a free-standing (101) film of 4 cation layers cut from polar orthorhombic (Pca21) ZrO2, polar axis c, with 1 × (OH⁻ added on the positive face and H⁺ added on the negative face) per 37 Å² cell
functional: r²SCAN on r²SCAN+rVV10 geometries
remark: not checked against measurements; the bare film is only metastable
ΔE per surface charge pair added by H2O uptake, vs. the bare slab (negative if favorable): -2.593 eV